According to r2SCAN with HSE06 band edges, a substitutional Fe impurity at the Zn site (Fe_Zn) in ordered Hg0.5Zn0.5S (Cm, No. 8) (site 2a at 0.49 0 0.48, in the growth that favours it most) (remark: further charges may be stable) has a defect formation energy E^f for a mid-gap Fermi level of 0.06 eV.